Calculated properties

According to r2SCAN, Rh2Pd3Pt2 in C2/m, No. 12 has a V_zz at the Pt nucleus of -1.40 ×10²¹ V/m² and an EFG asymmetry parameter η at the Pt site of 0.22. At the r2SCAN with spin–orbit coupling level, LiBaVCl6 in P312, No. 149 shows a MAE density of -0.11 MJ/m³ and an E_MAE of -0.16 meV per magnetic atom. According to r2SCAN, Sm2Pd2Cd in P4/mbm, No. 127 has a heat of formation of -0.81 eV/atom. According to r2SCAN with HSE06 band edges, a substitutional vanadium impurity at the Cu site in BaSrCu2Se2F2 in P4mm, No. 99 has a charge-state transition level (-2/-1) referenced to the VBM of 2.48 eV and a charge-state transition level (-2/-1) under the CBM of 0.04 eV. According to r2SCAN+U, Dy2Co(SO4)2(TeO3)2 in P-1 (at 300 K) has an intragranular κ_lat along the a axis (grain size 100 nm) of 2.2 W m-1 K-1, a lattice thermal conductivity along the b axis within a single 100 nm grain of 1.5 W m-1 K-1 and a lattice contribution to the thermal conductivity along c within one grain of size 100 nm of 1.5 W m-1 K-1. According to HSE06 with spin–orbit coupling, CdAl4P4Se in R3m, No. 160 has a S (undoped, τ ∝ 1/DOS, 900 K) of -744 μV K⁻¹. According to r2SCAN, CsKIrF6 in P312, No. 149 has a V_zz at the Ir nucleus of 45.7 ×10²¹ V/m², an EFG asymmetry parameter η at the Ir site of 0.00, a magnitude of e²qQ/h at the Ir site of 901 MHz and a frequency of the uppermost Ir NQR line of 450 MHz. According to r2SCAN with HSE06 band edges, a substitutional Tb impurity at the In site in Ba3In2O6 in I4/mmm, No. 139 (defect formation energy minimized over growth conditions) has a ΔH_f (E_F = E_VBM + E_g/2) of 0.12 eV. At the r2SCAN level, Ti2ON in P4/mmm, No. 123 shows a hydrostatic bulk modulus of 221 GPa. At the r2SCAN level, the Mössbauer hyperfine parameters of 193Ir in IrAuZn2 in P4/mmm, No. 123 shows a quadrupole splitting ΔE_Q of Ir of 0.03 mm/s. At the r2SCAN level, a substitutional Y impurity at the Ge site adjacent to a substitutional P impurity at the Ge site in α-quartz germanium oxide (remark: Y_Ge can rearrange into a lower defect) shows a binding energy of the complex (P_Ge^{+1} + Y_Ge^{0} -> (P_Ge-Y_Ge)^{+1}, energy cost of separating the pair) of 0.82 eV and a binding energy of the complex (P_Ge^{+1} + Y_Ge^{-1} -> (P_Ge-Y_Ge)^{0}, energy cost of separating the pair) of 1.32 eV. According to r2SCAN with HSE06 band edges, a substitutional C impurity at the O site in lithium triniobate in Cmcm, No. 63 (growth environment most conducive to this defect, lattice site 4c (0, 0.79, 0.25)) has a charge-state +4 formation energy (E_F at the VB maximum) of -6.61 eV, a charge-state +3 formation energy (E_F at the VB maximum) of -3.71 eV, a charge-state +1 formation energy (E_F at the VB maximum) of 2.61 eV, a charge-state 0 formation energy (E_F at the VB maximum) of 5.55 eV, a charge-state -1 formation energy (E_F at the VB maximum) of 8.20 eV and a charge-state -2 formation energy (E_F at the VB maximum) of 11.00 eV. At the r2SCAN level, the 197Au Mössbauer spectrum of MgAu2F12 in C2/c shows a quadrupole splitting ΔE_Q of Au of -0.33 mm/s, a V_zz at the Au nucleus of -3.03 ×10²¹ V/m² and an EFG asymmetry parameter η at the Au site of 0.29. At the r2SCAN with spin–orbit coupling level, electrons as charge carriers in YNb3S6 in P63/mcm, No. 193 (remark: The undoped crystal's own electrons and holes change the coefficient by 10 μV/K or more up to 10¹⁸ per cm³ at 600 K and up to 10¹⁹ at 900 K, and the second set's often at heavier doping and lower temperature too. Those values hang on the gap, and on giving electrons and holes the same relaxation time. r2SCAN usually makes a gap too narrow. HSE06 gives these bands a gap of 0.85 eV) shows a (S²σ/τ)_max at T = 600 K of 23 ×10¹⁰ W/(m K² s) and a (S²σ/τ)_max at T = 900 K of 36 ×10¹⁰ W/(m K² s). At the r2SCAN+rVV10 level, a film of cubic FeNi3(100) on trigonal GeO2(10-11) shows an interface dipole potential step ΔV of -0.32 eV. At the r2SCAN+rVV10 level, Rb6AlS4 in P63mc shows an energy above hull (E_hull) of 0.0 meV per atom, an atomisation energy per atom of 3.22 eV/atom and a density of 3.07 g/cm³. At the r2SCAN with spin–orbit coupling level, electrons as charge carriers in Ca3AsP in P21/c, No. 14 (remark: The undoped crystal's own electrons and holes change the coefficient by 10 μV/K or more up to 10¹⁸ per cm³ at 900 K, and the second set's often at heavier doping and lower temperature too. Those values hang on the gap, and on giving electrons and holes the same relaxation time. r2SCAN usually makes a gap too narrow. HSE06 gives these bands a gap of 1.48 eV) shows a (S²σ/τ)_max at T = 600 K of 19 ×10¹⁰ W/(m K² s) and a (S²σ/τ)_max at T = 900 K of 21 ×10¹⁰ W/(m K² s). According to r2SCAN, Sc2HfIr5B2 in P4/mbm, No. 127 has a magnitude of e²qQ/h at the Hf site of 275 MHz, a frequency of the uppermost Hf NQR line of 58.8 MHz, a V_zz at the B nucleus of -0.30 ×10²¹ V/m², an EFG asymmetry parameter η at the B site of 0.34, a magnitude of e²qQ/h at the B site of 0.292 MHz and a frequency of the uppermost B NQR line of 0.149 MHz. According to r2SCAN, VCoRuSi in F-43m has a 44 component of the elastic stiffness tensor in Voigt notation of 112 GPa. According to r2SCAN with spin–orbit coupling, manganese monogermanide in P6/mmm, No. 191 has a m_L(Mn) with spins along the c direction of 0.025 μB and an orbital contribution to the Mn magnetic moment with spins oriented along the a axis of 0.018 μB. According to r2SCAN, Rb2MnH5 in P4/mmm, No. 123 (at 300 kelvin) has a 100 × τ_4ph⁻¹/τ_total⁻¹ for heat-carrying modes of 19 and a 100 × κ_C/(κ_P + κ_C) of 6. At the r2SCAN level, Y2CrIr3 in R-3m, No. 166 shows a V_zz at the Ir nucleus of -22.4 ×10²¹ V/m², an EFG asymmetry parameter η at the Ir site of 0.92, a magnitude of e²qQ/h at the Ir site of 442 MHz and a frequency of the uppermost Ir NQR line of 250 MHz. At the r2SCAN level, Ca4C3S in P-1, No. 2 shows an average volume per atom of 20.1 Å3/atom. At the r2SCAN with spin–orbit coupling level, CoPt9In2 in P4/mmm, No. 123 shows a m_L(Co) with spins along the c direction of 0.052 μB and an orbital contribution to the Co magnetic moment with spins oriented along the a axis of 0.048 μB. At the HSE06 with spin–orbit coupling level, SrAgScSe3 in P21/m, No. 11 shows a relaxation-time-normalized electrical conductivity of the undoped crystal along its most conductive axis at 600 K of 1e-05 ×10¹⁸ per Ω m s, an electrical conductivity divided by relaxation time (undoped, second-best conducting axis, 600 K) of 5.6e-06 ×10¹⁸ per Ω m s and a relaxation-time-normalized conductivity at 600 K (undoped, third-highest principal value) of 1.3e-06 ×10¹⁸ per Ω m s. According to r2SCAN, a disordered solid solution of Lu2Ru0.5Ti1.5O7 in Fd-3m, No. 227 has an alloy mixing energy E_mix of 6.6 meV per atom, a regular-solution coefficient of the mixing energy of 0.194 eV per shared site, a net spin magnetic moment per atom of 0.00 μ_B/atom and a departure of the cell volume from Vegard's law (positive if larger) of 0.1 %. According to r2SCAN, Cu2HgSiSeS3 in Cm has a one-dimensional r.m.s. amplitude of vibration of copper atoms at 0 K of 0.054 Å, a one-dimensional r.m.s. amplitude of vibration of mercury atoms at 0 K of 0.044 Å, a one-dimensional r.m.s. amplitude of vibration of silicon atoms at 0 K of 0.048 Å, a one-dimensional r.m.s. amplitude of vibration of selenium atoms at 0 K of 0.042 Å and a one-dimensional r.m.s. amplitude of vibration of sulfur atoms at 0 K of 0.050 Å. At the r2SCAN+U shifted to the HSE06 gap level, Mg2Cr3O8 in P-1 shows a 589 nm absorption coefficient due to k-conserving transitions of 3.8 per μm. According to HSE06, Ba2Cu2RhO6 in R-3m, No. 166 has a calculated VBM–CBM gap of 1.25 eV. According to HSE06 with spin–orbit coupling, p-type carriers in Ruddlesden-Popper barium orthoplumbate has a thermopower at 900 K for a doping level of 1e+18 cm⁻³ of 833 μV K⁻¹, a thermopower at 900 K for a doping level of 1e+19 cm⁻³ of 635 μV K⁻¹, a thermopower at 900 K for a doping level of 1e+20 cm⁻³ of 436 μV K⁻¹ and a thermopower at 900 K for a doping level of 1e+21 cm⁻³ of 236 μV K⁻¹. According to r2SCAN+rVV10 shifted to the HSE06 gap, Na2CeCuCl8 in P-1, No. 2 has an optical absorption edge at 10 μm⁻¹ (direct transitions only) of 3.32 eV. According to r2SCAN, Ca3Rh2Au in P4/mmm, No. 123 has a V_zz at the Au nucleus of -6.67 ×10²¹ V/m², an EFG asymmetry parameter η at the Au site of 0.00, a magnitude of e²qQ/h at the Au site of 88.3 MHz and a frequency of the uppermost Au NQR line of 44.1 MHz.